Calculated properties

the gas-phase reaction ZrCp(NMe2)3 → ZrCpH(NMe2)2 + MeN=CH2
functional: r²SCAN-D4//PBE0-D3(BJ)
remark: not checked against measurements
single-step barrier height in enthalpy at 298 K: 184.5 kJ/mol